Simulation summary

formula  symmetry  case  theory  remark  result
monoclinic zirconia  P2_1/c  missing O atom (VO), on the O site with 3 Zr neighbours at a mean 2.09 Å, net spin 1 μB at charge +1 and 0 μB at charge 0, in a metastable form at charge 0  DD-r2SCAN  -  mass-weighted structural difference ΔQ = (Σ mi ΔR_i²)^½ between charge states +1 and 0 2.31 amu^½ Å; largest single-atom relaxation between charge states +1 and 0 0.17 Å
wurtzite gallium nitride  P6_3mc  W at an interstitial site (W_{i}), net spin 0 μB at charge +4 and 1 μB at charge +3, in a metastable form at charge +4  r²SCAN  -  mass-weighted structural difference ΔQ = (Σ mi ΔR_i²)^½ between charge states +4 and +3 2.70 amu^½ Å; largest single-atom relaxation between charge states +4 and +3 0.15 Å
4H-silicon carbide  -  Ir at an interstitial site (Ir_{i}), net spin 0 μB at charge +3 and 1 μB at charge +2  HISS  one charge is never the lowest (negative U)  mass-weighted structural difference ΔQ = (Σ mi ΔR_i²)^½ between charge states +3 and +2 1.26 amu^½ Å; largest single-atom relaxation between charge states +3 and +2 0.12 Å
ferroelectric orthorhombic hafnium oxide  -  missing Hf atom (VHf), net spin 1 μB at charge -3 and 0 μB at charge -4, in a metastable form at charge -4  r²SCAN  one charge is never the lowest (negative U)  mass-weighted structural difference ΔQ = (Σ mi ΔR_i²)^½ between charge states -3 and -4 3.53 amu^½ Å; largest single-atom relaxation between charge states -3 and -4 0.26 Å
ordered Hf0.5Zr0.5O2  Pc  Co incorporated on the Hf sublattice (CoHf), net spin 3 μB at charge -2 and 2 μB at charge -3  HSE06  -  mass-weighted structural difference ΔQ = (Σ mi ΔR_i²)^½ between charge states -2 and -3 4.84 amu^½ Å; largest single-atom relaxation between charge states -2 and -3 0.53 Å
zinc-blende Si0.5Ge0.5  -  Hg incorporated on the Si sublattice (HgSi), an ordered alloy, net spin 2 μB at charge 0 and 1 μB at charge -1  DD-r2SCAN  the spin is unsure  mass-weighted structural difference ΔQ = (Σ mi ΔR_i²)^½ between charge states 0 and -1 2.16 amu^½ Å; largest single-atom relaxation between charge states 0 and -1 0.09 Å
β-Si3N4  P63/m  Pt on Si's site, net spin 1 μB at charge +1 and 0 μB at charge 0  HSE06  -  mass-weighted structural difference ΔQ = (Σ mi ΔR_i²)^½ between charge states +1 and 0 1.50 amu^½ Å; largest single-atom relaxation between charge states +1 and 0 0.09 Å
sinoite (disilicon dinitride oxide)  -  missing N atom (VN), net spin 1 μB at charge 0 and 0 μB at charge -1  DD-r2SCAN  the same atoms are lower as another defect  mass-weighted structural difference ΔQ = (Σ mi ΔR_i²)^½ between charge states 0 and -1 2.12 amu^½ Å; largest single-atom relaxation between charge states 0 and -1 0.25 Å
low quartz (silica)  -  defect pair of H at an interstitial site and F at an interstitial site (H_{i}–F_{i}), net spin 1 μB at charge -1 and 0 μB at charge -2  HISS  one charge is never the lowest (negative U); the pair isn't bound at some charges  mass-weighted structural difference ΔQ = (Σ mi ΔR_i²)^½ between charge states -1 and -2 4.27 amu^½ Å; largest single-atom relaxation between charge states -1 and -2 0.45 Å
IGZO  P2/m  Se incorporated on the O sublattice (SeO), with its cations ordered, on the O site with 2 Ga + 2 Zn neighbours at a mean 2.03 Å, net spin 1 μB at charge +1 and 0 μB at charge 0, in a metastable form at charge 0  HSE06  one charge is never the lowest (negative U)  mass-weighted structural difference ΔQ = (Σ mi ΔR_i²)^½ between charge states +1 and 0 2.66 amu^½ Å; largest single-atom relaxation between charge states +1 and 0 0.21 Å
β-gallium oxide  C2/m  As incorporated on the O sublattice (AsO), on the O site with 3 Ga neighbours at a mean 1.91 Å, net spin 1 μB at charge +2 and 0 μB at charge +1, in a metastable form at charge +1  DD-r2SCAN  one charge is never the lowest (negative U)  mass-weighted structural difference ΔQ = (Σ mi ΔR_i²)^½ between charge states +2 and +1 3.12 amu^½ Å; largest single-atom relaxation between charge states +2 and +1 0.17 Å
interstitial O near the interface of HfO2/SiO2 on Si(110)  -  0.7 Å into the amorphous SiO2 from interface 3, the second interface of SiO2 with HfO2, bonded to 1 Hf + 1 O at charge 0, bonded to 3 Hf at charge -2  HSE06  one site in one model; one charge is only metastable; a lower state of another sort isn't counted; the defect moves or rebonds away from this site; its depth differs with its charge; this method missed its lab check; includes rebonding  mass-weighted atomic displacement on charge capture or emission, ΔQ (-1/-2) 16.6 amu^½ Å
diamond cubic Si  Fd-3m  vacancy of Si next to interstitial Cl, net spin 1 μB at charge +2 and 0 μB at charge +1  HISS  may be a broken-symmetry spin state  mass-weighted structural difference ΔQ = (Σ mi ΔR_i²)^½ between charge states +2 and +1 2.43 amu^½ Å; largest single-atom relaxation between charge states +2 and +1 0.36 Å
interstitial O near the a-HfO2/a-InGaZn4O7 interface  -  4.3 Å into the amorphous HfO2 from interface 1, bonded to 2 Hf + 1 O at charge +2, bonded to 3 Hf at charge -2  HSE06  one site in one model; one charge is only metastable; the glass itself may hold the carrier; not converged with the cell's size; this method missed its lab check; includes rebonding  mass-weighted atomic displacement on charge capture or emission, ΔQ (0/-1) 20.6 amu^½ Å
interstitial H near the interface of HfO2 on Si(001)  -  6.9 Å into the amorphous HfO2 from interface 2, the lower (001) face of Si against HfO2, bonded to 1 O at charge +1, bonded to 2 Hf at charge -1  HSE06  one site in one model; one charge is only metastable; this method missed its lab check; includes rebonding  mass-weighted atomic displacement on charge capture or emission, ΔQ (+1/-1) 15.4 amu^½ Å
zinc-blende gallium arsenide  -  Hf incorporated on the Ga sublattice (HfGa), net spin 0 μB at charge +1 and 1 μB at charge 0  HISS  -  mass-weighted structural difference ΔQ = (Σ mi ΔR_i²)^½ between charge states +1 and 0 1.26 amu^½ Å; largest single-atom relaxation between charge states +1 and 0 0.03 Å
corundum (alumina)  -  Rh incorporated on the Al sublattice (RhAl), net spin 1 μB at charge +1 and 0 μB at charge 0  HISS  -  mass-weighted structural difference ΔQ = (Σ mi ΔR_i²)^½ between charge states +1 and 0 0.84 amu^½ Å; largest single-atom relaxation between charge states +1 and 0 0.06 Å
interstitial H near the a-Al2O3/a-InGaZnO4 interface  -  0.5 Å into the amorphous InGaZnO4 from interface 1, bonded to 1 O at charge +1, bonded to 1 Ga + 1 Zn at charge -1  HSE06  one site in one model; one charge is only metastable; this method missed its lab check; includes rebonding  mass-weighted atomic displacement on charge capture or emission, ΔQ (+1/-1) 10.7 amu^½ Å
vacant O site near the boundary between non-crystalline SiO2 and non-crystalline InGaZnO4 (model 2)  -  3.2 Å into the amorphous InGaZnO4 from interface 1, at a site bonded to 2 Ga + 1 Zn  HSE06  one site in one model; the glass itself may hold the carrier; a nearby site is lower; a lower state of another sort isn't counted; not converged with the cell's size; a lower structure may be missing; this method missed its lab check; includes rebonding  mass-weighted atomic displacement on charge capture or emission, ΔQ (+2/0) 29.2 amu^½ Å
hexagonal lanthanum oxide  -  Zr incorporated on the La sublattice (ZrLa), net spin 1 μB at charge 0 and 0 μB at charge -1  HSE06  -  mass-weighted structural difference ΔQ = (Σ mi ΔR_i²)^½ between charge states 0 and -1 2.59 amu^½ Å; largest single-atom relaxation between charge states 0 and -1 0.10 Å
an O vacancy near the interface of amorphous HfO2 on amorphous InGaZnO4  -  2.7 Å into the amorphous InGaZnO4 from interface 1, at a site bonded to 1 Ga + 1 In + 1 Zn  HSE06  one site in one model; one charge is only metastable; the glass itself may hold the carrier; a lower structure may be missing; this method missed its lab check; includes rebonding  mass-weighted atomic displacement on charge capture or emission, ΔQ (+2/0) 22.5 amu^½ Å